First-principles data

compound & symmetry & case & theory & calculated energy gap [eV] \\
\hline
NbTiN$_{2}$ & P4/mmm & +1.5% shear strain between [110] and [001] & PBEsol & 0.00 \\